{"compound": "Bi3Sb2Cl15", "space_group": "Cc", "method": "DFT-HSE06", "computed band-gap energy [eV]": 3.67}
{"compound": "Lu2GeO5", "space_group": "C2/c", "method": "DFT-HSE06", "computed band-gap energy [eV]": 5.55}
{"compound": "CaYbNi4", "space_group": "F-43m", "method": "DFT-r2SCAN", "computed band-gap energy [eV]": 0.00}
{"compound": "TiGeSb", "space_group": "Pnma", "method": "DFT-r2SCAN", "computed band-gap energy [eV]": 0.00}
{"compound": "GaAl4As5", "space_group": "Cmc2_1", "method": "r2SCAN+rVV10", "computed band-gap energy [eV]": 1.88}
{"compound": "CaCu4S3", "space_group": "R-3m", "method": "DFT-HSE06", "computed band-gap energy [eV]": 1.32}
{"compound": "In5O5(OH)Cl4", "space_group": "P2_1/m", "method": "G0W0 with spin-orbit coupling", "computed band-gap energy [eV]": 2.62}
{"compound": "carbon dioxide", "space_group": "Pa-3", "method": "DFT-r2SCAN", "computed band-gap energy [eV]": 7.52}
{"compound": "In3AlSb4", "space_group": "P-43m", "method": "DFT-HSE06", "computed band-gap energy [eV]": 0.84}
{"compound": "Ca2Al6O11", "space_group": "P4_2/mnm", "method": "DD-r2SCANH", "computed band-gap energy [eV]": 8.30}
{"compound": "MoSi2N4", "space_group": "R3m", "experiment": "MoSi2N4 (P-6m2): band gap = 1.94 eV (film, 2D layer grown by CVD)", "method": "DFT-HSE06", "computed band-gap energy [eV]": 2.27}
{"compound": "Zr15Ni16Sn16Sb", "space_group": "I-43m", "method": "DFT-r2SCAN", "computed band-gap energy [eV]": 0.00}